First-principles data

Within r2SCAN on r2SCAN+rVV10 geometries, a C atom (in a molecule with no bond to the surface; bonded to 3 H and N; one of 4 alike) of intact adsorbed Hf(NEtMe)4 on (0001) face of beta-Si$_3$N$_4$ bearing 6.0 NH$_2$ and 6.0 NH species per square nanometre (0.67 nm⁻² coverage) is found to have a ground-state Bader charge of C of 0.36 e, a Bader atomic charge q(C) in the core-hole final state, hole charge counted of -0.74 e, a ΔN$_{Bader}$ of the adsorbate (core-hole state minus ground state, overestimates charge transfer) of 0.06 and a highest minus lowest initial-state C 1s core-level shift (CLS) among like atoms of 0.29 eV. Within r2SCAN on r2SCAN+rVV10 geometries, a C atom (bonded to 3 H and C; C-C 1.52 Å) of intact adsorbed SiH3(NiPr2) on bare AlN(10-10) (coverage 1.08 per nm²) (remark: at best metastable, as a reacted form is lower) is found to have a ground-state Bader charge of C of -0.06 e, a Bader atomic charge q(C) in the core-hole final state, hole charge counted of -1.12 e and a ΔN$_{Bader}$ of the adsorbate (core-hole state minus ground state, overestimates charge transfer) of 0.13. Within r2SCAN on r2SCAN+rVV10 geometries, a C atom (bonded to O and Co; one of 2 alike) of intact adsorbed dicobalt hexacarbonyl tert-butylacetylene on Ir(111) (clean surface) (0.63 nm⁻² coverage) (remark: partly dissociated, with a bond stretched by over 18%; at best metastable, as a reacted form is lower) is found to have a ground-state Bader charge of C of 1.00 e, a Bader atomic charge q(C) in the core-hole final state, hole charge counted of 0.37 e and a ΔN$_{Bader}$ of the adsorbate (core-hole state minus ground state, overestimates charge transfer) of 0.95. A C atom (in C6H18N3Ti; bonded to 3 H and N; one of 6 alike) of the adsorbed product of the step O-H* + Ti(NMe2)4 → O-Ti(NMe2)3* + HNMe2 on (0001) face of SiC (4H polytype) bearing one OH per uppermost Si atom (1.02 nm⁻² coverage) was studied in r2SCAN on r2SCAN+rVV10 geometries (remark: an idealized termination; the product may have lower forms), where its ground-state Bader charge of C equals 0.39 e, its Bader atomic charge q(C) in the core-hole final state, hole charge counted equals -0.76 e, its ΔN$_{Bader}$ of the adsorbate (core-hole state minus ground state, overestimates charge transfer) equals 0.12 and its highest minus lowest initial-state C 1s core-level shift (CLS) among like atoms equals 0.29 eV. Within r2SCAN on r2SCAN+rVV10 geometries, a C atom (bonded to 2 H, C and Al; one of 3 alike) of intact adsorbed AlEt3 on dried non-crystalline SiO$_2$ with strained, surface-exposed Si and free OH at an areal density of 1.4 nm⁻² (0.69 nm⁻² coverage) (remark: one small patch, and a learned potential made the glass; the surface is metastable, as it has a lower form; at best metastable, as a reacted form is lower) is found to have a ground-state Bader charge of C of -0.64 e, a Bader atomic charge q(C) in the core-hole final state, hole charge counted of -1.28 e, a ΔN$_{Bader}$ of the adsorbate (core-hole state minus ground state, overestimates charge transfer) of 0.06 and a highest minus lowest initial-state C 1s core-level shift (CLS) among like atoms of 0.38 eV. A C atom (bonded to H, O and C, and to Co of the surface) of intact adsorbed butanal on Co(0001) (clean surface) (1.19 nm⁻² coverage) was studied in r2SCAN on r2SCAN+rVV10 geometries, where its ground-state Bader charge of C equals 0.38 e, its Bader atomic charge q(C) in the core-hole final state, hole charge counted equals -0.56 e and its ΔN$_{Bader}$ of the adsorbate (core-hole state minus ground state, overestimates charge transfer) equals 0.92. Within r2SCAN on r2SCAN+rVV10 geometries, a C atom (bonded to 3 H and C; C-C 1.53 Å; one of 3 alike) of intact adsorbed Hf(NEtMe)4 on fluorinated monoclinic HfO$_2$(-111) surface (18.3 F/nm²) (0.76 nm⁻² coverage) (remark: the surface is metastable, as it has a lower form; a bond of the surface opens) is found to have a ground-state Bader charge of C of 0.06 e, a Bader atomic charge q(C) in the core-hole final state, hole charge counted of -1.09 e, a ΔN$_{Bader}$ of the adsorbate (core-hole state minus ground state, overestimates charge transfer) of 0.07 and a highest minus lowest initial-state C 1s core-level shift (CLS) among like atoms of 0.36 eV. A C atom (in C6H14AlO2; bonded to H, O and 2 C; one of 2 alike) of the adsorbed product of the step O-H* + Al(OiPr)3 → O-Al(OiPr)2* + iPrOH on hydroxylated α-Al$_2$O$_3$(0001) slab carrying 15.3 bridging OH groups per square nanometer of surface (0.73 nm⁻² coverage) was studied in r2SCAN on r2SCAN+rVV10 geometries (remark: the product may have lower forms), where its ground-state Bader charge of C equals 0.60 e, its Bader atomic charge q(C) in the core-hole final state, hole charge counted equals -0.53 e, its ΔN$_{Bader}$ of the adsorbate (core-hole state minus ground state, overestimates charge transfer) equals 0.10 and its highest minus lowest initial-state C 1s core-level shift (CLS) among like atoms equals 0.27 eV. Within r2SCAN on r2SCAN+rVV10 geometries, a C atom (in C6H18N3Ti; bonded to 3 H and N; 2.9 Å above the adsorbate-free surface's top heavy atom) of reacted TiCp(NMe2)3 (split into C6H18N3Ti (on Si and Ti) and C5H5 (on Ti)) on pristine (001) facet of C54-type TiSi$_2$ (0.64 nm⁻² coverage) (remark: the thin slab distorts; the surface is metastable, as it has a lower form; other products may be lower) is found to have a ground-state Bader charge of C of 0.29 e, a Bader atomic charge q(C) in the core-hole final state, hole charge counted of -0.81 e and a ΔN$_{Bader}$ of the adsorbate (core-hole state minus ground state, overestimates charge transfer) of 0.67. A C atom (bonded to 3 F and C; one of 2 alike) of intact adsorbed hexafluoroacetylacetone (enol) on Ta(110) (clean surface) (0.81 nm⁻² coverage) was studied in r2SCAN on r2SCAN+rVV10 geometries, where its ground-state Bader charge of C equals 1.81 e, its Bader atomic charge q(C) in the core-hole final state, hole charge counted equals 0.81 e, its ΔN$_{Bader}$ of the adsorbate (core-hole state minus ground state, overestimates charge transfer) equals 0.59 and its highest minus lowest initial-state C 1s core-level shift (CLS) among like atoms equals 0.27 eV. A C atom (in a molecule with no bond to the surface; bonded to 2 N) of intact adsorbed 1,3-dimethylimidazol-2-ylidene on OH- and H-passivated Si(100)-2×1 (one of each per dimer, OH lining one side of the row and H the other) (0.85 nm⁻² coverage) was studied in r2SCAN on r2SCAN+rVV10 geometries (remark: the surface is metastable, as it has a lower form; at best metastable, as a reacted form is lower; less sure, as electrons probably drifted into a level that the hole pulls down), where its Bader atomic charge q(C) in the core-hole final state, hole charge counted equals -0.05 e and its ΔN$_{Bader}$ of the adsorbate (core-hole state minus ground state, overestimates charge transfer) equals 0.16. Within r2SCAN on r2SCAN+rVV10 geometries, a C atom (in C2H6Al; bonded to 3 H and Al; one of 2 alike) of reacted AlMe3 (split into C2H6AlCl (with Cl from the slab, on Cl) and CH3 (on Si)) on Si$_{0.5}$Ge$_{0.5}$(100)(2×1) surface with one chlorine atom bonded to each end of every dimer (0.82 nm⁻² coverage) (remark: one random arrangement of the alloy; other products may be lower) is found to have a ground-state Bader charge of C of -0.72 e, a Bader atomic charge q(C) in the core-hole final state, hole charge counted of -1.36 e, a ΔN$_{Bader}$ of the adsorbate (core-hole state minus ground state, overestimates charge transfer) of 0.12 and a highest minus lowest initial-state C 1s core-level shift (CLS) among like atoms of 0.08 eV. A C atom (bonded to 2 H, N and C; one of 2 alike) of intact adsorbed SiH3(NEt2) on Cu(111) (clean surface) (1.14 nm⁻² coverage) was studied in r2SCAN on r2SCAN+rVV10 geometries, where its ground-state Bader charge of C equals 0.32 e, its Bader atomic charge q(C) in the core-hole final state, hole charge counted equals -0.76 e, its ΔN$_{Bader}$ of the adsorbate (core-hole state minus ground state, overestimates charge transfer) equals 0.52 and its highest minus lowest initial-state C 1s core-level shift (CLS) among like atoms equals 0.06 eV. A C atom (in C8H20N2Si; bonded to 3 H and C; 3.1 Å above the adsorbate-free surface's top heavy atom; one of 2 alike) of reacted SiH2(NEt2)2 (split into C8H21N2Si (on Mo) and H (on Mo)) on bare Mo(110) (coverage 0.65 per nm²) was studied in r2SCAN on r2SCAN+rVV10 geometries (remark: other products may be lower), where its ground-state Bader charge of C equals -0.04 e, its Bader atomic charge q(C) in the core-hole final state, hole charge counted equals -1.13 e and its ΔN$_{Bader}$ of the adsorbate (core-hole state minus ground state, overestimates charge transfer) equals 0.50. Within r2SCAN on r2SCAN+rVV10 geometries, a C atom (bonded to 2 H, C and Si) of intact adsorbed Si(nPr)(OMe)3 on clean (100) surface of TiN (0.56 nm⁻² coverage) (remark: the hole is probably overscreened in this small cell) is found to have a Bader atomic charge q(C) in the core-hole final state, hole charge counted of -1.34 e and a ΔN$_{Bader}$ of the adsorbate (core-hole state minus ground state, overestimates charge transfer) of 0.42. Within r2SCAN on r2SCAN+rVV10 geometries, a C atom (bonded to 3 H and C; 3.8 Å above the adsorbate-free surface's top heavy atom; one of 2 alike) of intact adsorbed SiH2(NEt2)2 on clean NiSi(010) (Pnma setting, b the shortest axis) (0.44 nm⁻² coverage) (remark: the thin slab distorts; the surface is metastable, as it has a lower form) is found to have a ground-state Bader charge of C of 0.02 e, a Bader atomic charge q(C) in the core-hole final state, hole charge counted of -1.12 e, a ΔN$_{Bader}$ of the adsorbate (core-hole state minus ground state, overestimates charge transfer) of 0.34 and a highest minus lowest initial-state C 1s core-level shift (CLS) among like atoms of 0.09 eV. Within r2SCAN on r2SCAN+rVV10 geometries, a C atom (bonded to 2 H, C and S) of intact adsorbed BuSH on W(110) (clean surface) (0.88 nm⁻² coverage) (remark: at best metastable, as a reacted form is lower) is found to have a ground-state Bader charge of C of -0.17 e, a Bader atomic charge q(C) in the core-hole final state, hole charge counted of -1.08 e and a ΔN$_{Bader}$ of the adsorbate (core-hole state minus ground state, overestimates charge transfer) of 0.69. A C atom (bonded to H and 2 C; one of 3 alike) of intact adsorbed aniline on pristine (0001) facet of hexagonal-phase La$_2$O$_3$ (0.83 nm⁻² coverage) was studied in r2SCAN on r2SCAN+rVV10 geometries, where its ground-state Bader charge of C equals -0.05 e and its highest minus lowest initial-state C 1s core-level shift (CLS) among like atoms equals 0.10 eV. Within r2SCAN on r2SCAN+rVV10 geometries, a C atom (in C3H9NOZr; bonded to 3 H and N) of the adsorbed product of the step (O)2Zr(NEtMe)2* + H2O → (O)2Zr(NEtMe)(OH)* + HNEtMe (earlier: Zr(NEtMe)4 binds at O-H and loses NEtMe as HNEtMe, then the grafted group loses NEtMe as HNEtMe to another O-H) on monoclinic ZrO$_2$(-111) hydroxylated to 4.5 bridged OH groups/nm² (0.75 nm⁻² coverage) (remark: the product may have lower forms) is found to have a ground-state Bader charge of C of 0.39 e, a Bader atomic charge q(C) in the core-hole final state, hole charge counted of -0.75 e and a ΔN$_{Bader}$ of the adsorbate (core-hole state minus ground state, overestimates charge transfer) of 0.17. A C atom (in C3H9Pt; bonded to 3 H and Pt; C-Pt 2.13 Å; one of 2 alike) of reacted Pt(MeCp)Me3 (split into C3H9Pt (on Al) and C6H7 (on Al)) on Al(111) (clean surface) (0.91 nm⁻² coverage) was studied in r2SCAN on r2SCAN+rVV10 geometries (remark: other products may be lower), where its ground-state Bader charge of C equals -0.18 e, its Bader atomic charge q(C) in the core-hole final state, hole charge counted equals -1.11 e and its ΔN$_{Bader}$ of the adsorbate (core-hole state minus ground state, overestimates charge transfer) equals 0.59. A C atom (bonded to 3 H and Si; C-Si 1.88 Å) of intact adsorbed SiMe2(NMe2)2 on C-type (bixbyite) In$_2$O$_3$(111) without adsorbates (0.56 nm⁻² coverage) was studied in r2SCAN on r2SCAN+rVV10 geometries, where its ground-state Bader charge of C equals -0.67 e, its Bader atomic charge q(C) in the core-hole final state, hole charge counted equals -1.36 e and its ΔN$_{Bader}$ of the adsorbate (core-hole state minus ground state, overestimates charge transfer) equals 0.14. C$_{\mathrm{i}}$ in zirconium disilicide [Cmcm] (alternative low-energy configuration, C coordinated to 3 Si and 2 Zr, 1.83 Å from the closest Si site of the defect-free lattice) was studied in DFT (r2SCAN), where its q$_{Bader}$(C) equals -2.47 e and its Bader atomic volume of carbon equals 13.0 Å^3. A C atom (bonded to 3 F and C; C-F 1.33 to 1.35 Å, C-C 1.55 Å) of intact adsorbed hexafluoroacetylacetone (enol) on bare β-Ga$_2$O$_3$ (010) surface (0.73 nm⁻² coverage) was studied in r2SCAN on r2SCAN+rVV10 geometries (remark: the surface is metastable, as it has a lower form; at best metastable, as a reacted form is lower; a bond of the surface opens), where its ground-state Bader charge of C equals 1.86 e, its Bader atomic charge q(C) in the core-hole final state, hole charge counted equals 0.92 e and its ΔN$_{Bader}$ of the adsorbate (core-hole state minus ground state, overestimates charge transfer) equals 0.19. A C atom (bonded to 3 H and In, and to Ta of the surface; one of 2 alike) of intact adsorbed InMe3 on adsorbate-free cubic-phase TaN(100) with structural distortion (0.65 nm⁻² coverage) was studied in r2SCAN on r2SCAN+rVV10 geometries (remark: the thin slab distorts; the surface is metastable, as it has a lower form; at best metastable, as a reacted form is lower), where its ground-state Bader charge of C equals -0.51 e, its Bader atomic charge q(C) in the core-hole final state, hole charge counted equals -1.24 e and its ΔN$_{Bader}$ of the adsorbate (core-hole state minus ground state, overestimates charge transfer) equals 0.42.